Simulation summary

HfO2 (Pca21), Ti on Hf's site next to a vacancy of O, charge -2, spin 1, on the O site with 4 Hf at a mean 2.18 Å, about C1 symmetry, nucleus: Hf with 6 O at 2.06 to 2.32 Å, 3.32 Å from the atom with the most spin by DD-PBE0 on HSE06 geometries (remark: hardly checked against measurements for such a metal; the electron may be partly the host's own; the isotropic part lacks core polarization) => isotropic ¹⁷⁷Hf hyperfine coupling a -5.12 MHz, axial ¹⁷⁷Hf hyperfine coupling b (A∥ = a + 2b) 0.39 MHz